Calculated properties

Ta2Se5 in C2/m was studied in DFT (LDA) (remark: doubtful: it includes the strain energy of another functional's geometry), where its E_form equals -0.62 eV/atom.

VReB4 in P-6m2 was studied in DFT (PBEsol), where its E_form equals -0.41 eV/atom.

Within DFT (PBE), TiVO4 in I-4m2 is found to have an E_form of -2.68 eV/atom.

Within SevenNet-l3i5 (machine-learned potential), Cs3OCl in P63/mmc is found to have an E_form of -1.37 eV/atom.

Within MACE-MPA-0 (machine-learned potential), alpha-cristobalite-like carbon dioxide is found to have an E_form of -1.01 eV/atom.

Within MACE-MPA-0 (machine-learned potential), Mg2Hf2ZrTiO10 in Cm is found to have an E_form of -3.35 eV/atom.

Within SCAN, AlGaHfMoO8 in Cm (remark: doubtful: it includes the strain energy of another functional's geometry) is found to have an E_form of -2.75 eV/atom.

In5P4As in R3m was studied in MACE-MPA-0 (machine-learned potential), where its E_form equals -0.23 eV/atom.

GaAlP2 in R3m was studied in PET-MAD-S 1.6 (machine-learned potential), where its E_form equals -0.63 eV/atom.

2H Cu3Al martensite was studied in PET-OMAD-S (machine-learned potential), where its E_form equals -0.20 eV/atom. In the lab, Cu3Al (phase not stated) shows a formation enthalpy of -16.8 kcal/mol (298 K).

Sc2InGaN4 in I4/mmm was studied in DFT (PBE), where its E_form equals -0.80 eV/atom.

Within DFT (PBEsol), CoNiIrSi6 in Imm2 is found to have an E_form of -0.55 eV/atom.

ScGa2AlO6 in R3 was studied in SevenNet-0+D3(BJ) (machine-learned potential), where its E_form equals -2.65 eV/atom.

Ge3C in R3m was studied in DFT (PBE) (remark: doubtful: it includes the strain energy of another functional's geometry), where its E_form equals 0.58 eV/atom.

RuMo2IrSi8 in Cmmm was studied in PW91 (remark: doubtful: it includes the strain energy of another functional's geometry), where its E_form equals -0.21 eV/atom.

Ti2CN in Pmmn was studied in DFT (PBE) (remark: doubtful: it includes the strain energy of another functional's geometry), where its E_form equals -1.34 eV/atom.

WMoSi4 in Cmme was studied in DFT (PBE), where its E_form equals -0.42 eV/atom.

Within DFT (LDA), HfZrS2Se2 in Cm (remark: doubtful: it includes the strain energy of another functional's geometry) is found to have an E_form of -1.52 eV/atom.

ScNbRu2Si2 in Pmn21 was studied in RPBE (remark: doubtful: it includes the strain energy of another functional's geometry), where its E_form equals -0.74 eV/atom.

Within DFT (r2SCAN), L12 PtNi3 (remark: doubtful: it includes the strain energy of another functional's geometry) is found to have an E_form of -0.08 eV/atom.

Ge2Si3 in Cm was studied in SevenNet-0 (machine-learned potential), where its E_form equals -0.01 eV/atom.

TiSn2S6 in C2/m was studied in DFT (r2SCAN) (remark: doubtful: it includes the strain energy of another functional's geometry), where its E_form equals -0.78 eV/atom.

Within MACE-MPA-0 (machine-learned potential), CdGePAs in R3m is found to have an E_form of 0.06 eV/atom.

Within PET-MAD-S 1.6 (machine-learned potential), Li2La2Si2Ge in Cmc21 is found to have an E_form of -0.71 eV/atom.